Simulation summary

compound; space group; system; functional; remark; result
[ScCl2(H2O)5]⁺ = [ScCl2(OH)(H2O)3] + H2O + H⁺ (aqueous); -; -; r2SCAN-D4/SMD//B3LYP-D4 with no outer waters and a literature proton hydration energy; "the same calculation in ωB97M-V/SMD missed its lab check; the method's mean absolute error on like measurements is 4.0 log units"; pKa at 25 °C 0.2
amorphous Ga2O3; -; "Ga atom (with a share of the trapped electrons; neighbours O at 1.87, 1.88 and 1.91 Å; nearest metal Ga at 2.50 Å; 1.5 Å from the defect) at an O vacancy (charge 0; the missing O was bonded to 3 Ga; nearest metals Ga at 1.5 Å, Ga at 1.6 Å, Ga at 2.1 Å, Ga at 3.2 Å and Ga at 3.4 Å)"; r2SCAN; "such values missed their lab check; a learned potential made the glass"; "quadrupole coupling C_Q of ⁷¹Ga -19.1 MHz; field-gradient asymmetry η 0.54"
slab model of the monoclinic Hf0.5Zr0.5O2 (110) surface (P21/c, free-standing, 8 cation layers); -; alternating Hf and Zr planes, 1 HCl adsorbed per 38 Å² cell on each surface; r2SCAN on r2SCAN+rVV10 geometries; not checked against measurements; "surface energy (mean of both faces, relative to the crystal and free HCl at 0 K) 0.59 J/m²; energy relative to the bulk monoclinic (P21/c) phase and free HCl at 0 K 175.8 meV per cation; energy of the crystal that it was cut from relative to the bulk monoclinic (P21/c) phase 0.3 meV per cation; energy change from the bare film (per HCl taken up, negative if favorable) -2.353 eV"
NbSi2 (niobium disilicide); P6_222; La diffusion by exchange with a vacancy, occupying the Si lattice site, associated with a missing Si atom; optB86b-vdW on r2SCAN geometries; not checked against measurements; solute-vacancy binding energy (positive if they attract) 2.58 eV